Calculated properties

formula & symmetry & theory & V/N [Å^3/atom] \\
\hline
WTiO4 & Cmmm & GGA-PBE & 11 \\